Calculated properties

Y3MnO7 [C2221, orthorhombic] by r²SCAN+U → mean electron mass 1.90 electron masses
Ta3SeI3Br4 [P3m1, trigonal] by r²SCAN+rVV10 → mean electron mass 2.10 electron masses
CrF3·3H2O [R3m] by r²SCAN+U+rVV10 → mean electron mass 4.60 electron masses
Ta4Co5Sb5 [I-4, tetragonal] by r2SCAN meta-GGA → mean electron mass 1.70 electron masses
Cu2ZnSnTeSe3 [Cm, monoclinic] by HSE06 + SOC → mean electron mass 0.11 electron masses
Tm2Te4O11 [C2/c, monoclinic] by r2SCAN meta-GGA → mean electron mass 2.40 electron masses
Cm2S3 [Pnma, orthorhombic] by r2SCAN meta-GGA → mean electron mass 0.47 electron masses
Cu2NiO4 [I41/a, tetragonal] by r²SCAN+U → mean electron mass 6.00 electron masses
C12H24Cl2CuMn2N4O8 [P-1, triclinic] by r²SCAN+rVV10 → mean electron mass 28.00 electron masses
BaBi2F12 [P-1, triclinic] by r²SCAN+rVV10 → mean electron mass 1.00 electron masses
C5H5AgN2O2 [P21/c, monoclinic] by r²SCAN+rVV10 → mean electron mass 3.40 electron masses
BaSrPtO3 [C2/m, monoclinic] by r2SCAN meta-GGA → mean electron mass 0.43 electron masses
La3ScSe6 [Pnnm, orthorhombic] by r²SCAN+rVV10 → mean electron mass 0.50 electron masses
Na3Pb2USe6 [C2/m, monoclinic] by r²SCAN+rVV10 → mean electron mass 11.00 electron masses
C7H5NO5Pb [P21/c, monoclinic] by r²SCAN+rVV10 → mean electron mass 3.00 electron masses
C6H4N2S3 [Cc, monoclinic] by r²SCAN+rVV10 → mean electron mass 4.60 electron masses